First-principles data

| Formula | Space group | Method | Calculated density [g/cm^3] | Average nearest-neighbour interatomic distance [Å] | Unit-cell edge length a [Å] | Unit-cell edge length c [Å] | Average V-site bond length (14 nearest neighbors) [Å] |
|---|---|---|---|---|---|---|---|
| V8Ru3Pd | P4/mmm, No. 123 | PBEsol | 8.608 | 2.549 | 2.956 | 18.03 | 2.742 |